First-principles data

Task: estimate the DFT code (PBEsol) result for HfO2 (monoclinic, (−111) surface, added atoms: 2 F and 1 H, structure ID 782706).
Answer: energy from the start -0.51 eV

Q: What does r2SCAN give for Si: the Si(001) surface with 2 Sn and 1 H added, structure b57126?
A: The energy from the start is -0.68 eV.

Task: estimate the r2SCAN result for tetragonal BaCN2.
Answer: mean surface energy of the equilibrium shape 0.54 J/m², share of the equilibrium shape on its main form of face 68 %, flatness of the equilibrium shape 1.29, elongation of the equilibrium shape 1, sphericity of the equilibrium shape 0.91 and formation energy of a 5 nm particle -0.868 eV per atom

Q: What does VASP (PBEsol with hybrid band edges) give for 30% MoS2-alloyed WS2:Ta (N_Ta = 10^20.6 cm⁻³, T_growth = 1100 °C, anion share = 0.7) (remark: in holes, at the solubility limit)?
A: The log10 of the doping limit per cm³ is 20.58.

Task: estimate the r2SCAN+D4 result for HfO4Te [P21/c].
Answer: formation energy -2.47 eV per atom

Task: estimate the HSE06, with the vacuum from r2SCAN+rVV10 result for the (01-12) surface of LiAuF6 [R-3].
Answer: ionisation energy by HSE06 11.25 eV and electron affinity by HSE06 6.98 eV

Q: What does r2SCAN give for a (001) slab of CNTh2 [I41/amd]?
A: The surface energy is 1.02 J/m².

Q: What does HSE06+D3 give for wurtsalt N2ZnZr [P3m1]?
A: The calculated band gap is 3.28 eV.

Q: What does the study of a defect (r2SCAN+rVV10, against HSE06's band edges, with one trapped carrier's self-interaction removed) give for a sulfur-for-chlorine substitution in ClIN2Sr4 [R-3m]?
A: The defect's formation energy in mid-gap, under the growth that favours it is 0.25 eV, the peak of the defect's emission is 1.95 eV and the defect's classical barrier to capture is 2.35 eV.

Task: estimate the r2SCAN result for dolomite-type B2BaO6Sn.
Answer: magnetic moment 0.00 μB per atom

Q: What does r2SCAN give for B2Cu2O6Sr [I4/mcm]?
A: The density is 4.08 g/cm³, the energy above competing phases is 35 meV/atom and the cohesive energy is 5.65 eV/atom.
When B2Cu2O6Sr (tetragonal, I-42m) is measured, the density is 4.1 g/cm³.

Q: What does r2SCAN give for As2PPd6 [C2/m]?
A: The formation energy is -0.36 eV per atom.

Task: estimate the VASP (PBEsol) result for CuScO2, doped with 10^16 cm⁻³ Mg, grown at 1100 °C with anion share 1 and copper share 0.5.
Answer: acceptor level 0.256 eV

Task: estimate the VASP (PBEsol with hybrid band edges) result for a crystal of WS2 grown at anion share 0.3 and a temperature of 650 °C, with niobium doping of 10^20.34 per cm³.
Answer: log10 of the holes per cm³ 19.58 and supersaturation 0.237 eV

Q: What does r2SCAN+rVV10 give for Al4As2Se3 [Imm2]?
A: The magnetic moment is 0.00 μB per atom.

Task: estimate the r2SCAN+rVV10 result for LiO6SbTe [P312].
Answer: magnetic moment 0.00 μB per atom

Task: estimate the r2SCAN+rVV10 result for SbYZr [I4/mmm].
Answer: largest atomic moment 0.08 μB, magnetisation 0.05 T, size of the spin polarisation at Fermi level 21 % and lead of parallel spins over the best other order 1 meV per magnetic atom

Q: What does a learned potential, quasi-harmonic to first order, on a structure that the potential relaxed and DFT didn't give for B4Ir4Lu [P42/n]?
A: The thermal expansion along c at 300 K by a learned potential is 9.0 10⁻⁶/K.

Task: estimate the RPBE result for the (111) surface of copper strained by −1.5% and held at 250 °C under a pressure of 200 Pa.
Answer: lowest exchange energy with the second layer 0.00 eV and barrier of O + H 1.04 eV

Task: estimate the DFT code (PBEsol) result for Al2O3: the α-Al2O3(0001) surface with 2 Al and 2 F added, and 1 O removed, structure eb58ce.
Answer: energy from the start -0.20 eV

Task: estimate the r2SCAN+rVV10 result for LaNi2Ge2 [I4/mmm].
Answer: magnetic moment 0.00 μB per atom

Q: What does r2SCAN+rVV10 give for GeMnTe2 [P4/mmm]?
A: The volume is 25.2 Å³ per atom.

Q: What does HSE06 give for 2H-S2Sn?
A: The calculated band gap is 2.32 eV.
Experimentally, S2Sn (P-3m1) has a band gap of 2.21 eV (CdI2 type, indirect, optical absorption).

Q: What does r2SCAN give for Mg2GeO4 [Fd-3m]?
A: The density is 4.39 g/cm³ and the cohesive energy is 5.23 eV/atom.
Experiment gives it a density of 4.389 g/cm³ (spinel, single crystal, 298 K).